Compound	Case	Functional	Remark	Energetically favoured charge state with E_F at the top of the Si0.75Ge0.25 valence band [e]	Lowest-energy charge state with the Fermi level at the Si0.75Ge0.25 CBM [e]
Se on Si's site near the interface of pseudomorphic Si0.75Ge0.25 on Si(001)	depth 2.1 Å in Si0.75Ge0.25 from interface 1, 4 Si nearest neighbours	HISS	one site in one model; shallow levels aren't counted	2	0.00
V_Si near the interface of HfO2/SiO2 on Si0.75Ge0.25(001) strained to Si	Si0.75Ge0.25 side of interface 4 (lower (001) face, against SiO2), 3.1 Å deep, coordinated by 2 Ge + 2 Si	TASK	one site in one model; shallow levels aren't counted; a nearby site is lower; a lower state of another sort isn't counted	0.00	-2
interstitial H near the SiO2/Si0.75Ge0.25(110) interface, with the Si0.75Ge0.25 strained to Si	9.5 Å inside the Si0.75Ge0.25 from interface no. 2, bonded to 2 Si for the +1 charge state, to 1 Si for the -1 charge state	HISS	one site in one model; shallow levels aren't counted	1	-1